r²SCAN+D3(BJ)-ATM run on C10H8As3O6V (C2) finished: electron effective mass = 1.07 m0
r²SCAN+rVV10 run on HfS3Se3Zr2 (Cm), (001) biaxial strain, ε = -0.8% (remark: doubtful) finished: electron effective mass = 0.57 m0
HLE17 run on Ba2CCl2N2 (C2/m), in the Eu2CN2Cl2 lattice finished: electron effective mass = 1.48 m0
vdW-DF2 run on Mg2SnSiN4 (I-4) finished: electron effective mass = 0.26 m0
r2SCAN meta-GGA run on ordered BaSn0.25Ge0.75O3 (P1), (001) biaxial strain, ε = -1% finished: electron effective mass = 0.55 m0
PBEsol+D3 run on ordered Al0.8Ga0.2Sb (I-4) (remark: doubtful) finished: electron effective mass = 0.29 m0
HSE06 hybrid DFT run on ordered Mg0.5Cd0.5S0.5Se0.5 (R3m), in the MgZnSSe lattice finished: electron effective mass = 0.20 m0
DFT (PBEsol) run on Ge2HfO8Si (P-1), P-1 configuration, 50% heteroatomic pairs finished: electron effective mass = 0.33 m0